First-principles data

amorphous InGaZnO4 with a low mass density of 4.75 g cm⁻³, O atom (bonded to 2 In and 1 Zn; 3.59 Å from the defect) at an O vacancy holding one H (charge -1; as H on metal; the missing O was bonded to 1 In, 1 Ga and 1 Zn; nearest metals Zn at 1.6 Å, Ga at 2.0 Å, In at 2.5 Å, Ga at 3.2 Å and Zn at 3.7 Å); DFT-r2SCAN (remark: such values missed their lab check; a learned potential made the glass; metals trap two of the electrons, and in HSE06 such forms are almost never as stable as charge +1); quadrupole coupling C_Q of ¹⁷O: 5.66 MHz; field-gradient asymmetry η: 0.78
interstitial-type H defect near the boundary of non-crystalline HfO2 on non-crystalline InGa3Zn2O8, distance to interface 1 = 1.4 Å, in a-InGa3Zn2O8, CN(O) = 1 at q = +1, CN(In) = 1 and CN(Zn) = 1 at q = -1; DFT-HSE06 (remark: one site in one model; shallow levels aren't counted); stable charge across the gap of amorphous InGa3Zn2O8: 1 e
fluorinated β-phase Ga2O3(010) with 11.6 F per square nanometre, reaction Ga* + TMEDA(g) → Ga(TMEDA)* (TMEDA = tetramethylethylenediamine) at a top Ga atom (originally bonded to 3 F and 2 O), surface unit cell of 1.37 nm²; RPBE//r²SCAN+rVV10 (remark: not checked against measurements; the surface is metastable, as it has a lower form); reaction energy of the ligand's uptake: -0.25 eV
Cl on O's site in amorphous In-Ga-Zn oxide (In:Ga:Zn = 2:1:1), at an O site originally bonded to In at 2.02 Å, In at 2.06 Å, In at 2.12 Å; DFT-HSE06 (remark: a learned potential made the glass; not checked against measurements; one site in one model); reaction energy of filling the O vacancy (negative if favourable) (from ½Cl2, charge 0 when empty and +1 when filled, Fermi level at the conduction band minimum): -0.66 eV; reaction energy of filling the O vacancy (negative if favourable) (from ½Cl2, charge +2 when empty and +1 when filled, Fermi level at the conduction band minimum): -1.17 eV
an isolated pair of neutral Ir and Bi atoms, lowest electronic state found, spin-unrestricted; scalar-relativistic ωB97M-V (remark: unlike r2SCAN's); net number of unpaired spins (0.5 Å apart): 2
gaseous BCl2(PH3), name: dichloro(phosphine)boron; ωB97M-V//ωB97X-D3(BJ) (remark: not checked against measurements); vertical ionization energy: 6.54 eV; adiabatic ionization energy: 6.08 eV; vertical electron affinity: 0.19 eV; adiabatic electron affinity: 0.98 eV; anion vertical detachment energy: 3.13 eV
clean Ru(0001), C atom (bonded to 3 H and C) of intact adsorbed SiMe3(OEt), 0.99 nm⁻² coverage; r²SCAN ΔSCF on r²SCAN+rVV10 geometries (remark: not checked against measurements; at best metastable, as a reacted form is lower); core-level C 1s binding-energy shift (relative to C bonded to 3 H and C in gaseous SiMe3(OEt), after adding the adsorbate-free surface's work function): -0.70 eV; initial-state part of the C 1s shift (relative to C bonded to 3 H and C in gaseous SiMe3(OEt), after adding the adsorbate-free surface's work function): 1.61 eV; final-state (screening) part of the C 1s shift (relative to C bonded to 3 H and C in gaseous SiMe3(OEt), after adding the adsorbate-free surface's work function): -2.31 eV
W at the coincidence interface of Rh(111) with β-Si3N4(0001), substituting for Rh 0.8 Å from the interface plane, one solute atom per 1.56 nm², matched at 25:3 surface cells, rotated by 30°, Si3N4 strained by 2% and 2%; DFT-r2SCAN (remark: not checked against measurements; an idealized interface, with no sites tried inside the Si3N4); segregation energy from a substitutional site in bulk Rh (negative if bound): -0.09 eV
Mg-segregated Cu(111)/Ti(0001) coincidence interface, substituting on the most open Cu site, one solute atom per 0.66 nm², matched at 4:3 surface cells, rotated by 30°, Ti strained by -0.6% and -0.6%; DFT-r2SCAN (remark: not checked against measurements; an idealized interface, with no sites tried inside the Ti); segregation energy from a substitutional site in bulk Cu (negative if bound): 0.20 eV
aqueous-phase reaction of In(OH)2(OGa(OH)2(H2O))(H2O) with HF to give GaF(OH)2(H2O) and In(OH)3(H2O), un-ionized molecules at 1 M in pure water, without explicit solvation; DLPNO-CCSD(T)/CBS//B3LYP-D4 plus ωB97M-V/SMD solvation (remark: checked against only a few measurements; the continuum hydrates HF too weakly); Gibbs energy of reaction at 25 °C: -7.7 kJ/mol
outward migration of hydrogen at the Al/Sc-terminated (111) surface of Al3Sc, 10.3 H/nm² adlayer (9 per cell), initial state: weakest-bound atom at its most stable site up to 2.15 Å deep, final state: at its most stable surface site, others adsorbed throughout; RPBE on rescaled rev-vdW-DF2 geometries (remark: not checked against measurements; the saddle leads to a state with another adatom moved); overall barrier (without zero-point energy): 0.40 eV
[Zn(HO2)(H2O)5]⁺(aq), octahedral, singlet, ligand bound by 1 O, protonated at O; ligand, in any protonation state: peroxide; ωB97M-V/SMD//B3LYP-D4 with 12 explicit outer waters; total intrinsic atomic orbital charge on the outer waters: 0.29 e